{"compound": "monoclinic zirconia", "system": "substitutional Cl impurity at the O site neighboring a substitutional Y impurity at the Zr site, charge +1, spin 1/2, on the O site with 3 Zr at a mean 2.09 Å, about C1 symmetry, nucleus: Cl with 2 O at 2.37 to 2.70 Å, 3 Zr at 2.47 to 3.03 Å and 1 Y at 2.74 Å, part of the defect, 2.37 Å from the atom with the most spin", "method": "DFT-HSE06", "remark": "this charge is never the stable one; the sign means little, as η is near 1", "³⁵Cl NQCC [MHz]": -19.1, "electric field gradient asymmetry parameter": 0.96}